DFT results

Q: What does DFT-r2SCAN give for MgBe2O3 (Cmc21, #36)?
A: The ion-clamped dielectric constant (r²SCAN) is 2.90.

Q: What does DFT-r2SCAN give for the ScGaAl2 (111) surface (P4/mmm, #123)?
A: The surface energy is 1.2 J/m^2.

Q: What does r²SCANh give for Pb2HfO4 (P42/mbc, #135)?
A: The calculated bandgap energy is 3.3 eV.

Q: What does r²SCAN+rVV10 give for YSbO3 (Pnma, #62)?
A: The atomic volume is 15 Å^3/atom.

Task: estimate the r²SCAN+U result for Cu3CdSi4O12 (Im-3, #204).
Answer: modulus of rigidity 176 GPa and elastic modulus (E) 436 GPa

Q: What does HSE06, on the structure from r²SCANh give for HgTiO3 (R-3)?
A: The optical dielectric constant ε∞ calculated with HSE06 is 5.59.

Q: What does HSEsol give for PbBi2MgTi2O9 (P3c1)?
A: The calculated min. direct gap is 3.99 eV, the calculated band gap including spin-orbit coupling is 3.60 eV and the density ρ is 8.09 g/cc.

Q: What does DFT-PBEsol give for Al2B2O (R-3m)?
A: The atomic volume is 9 Å^3/atom.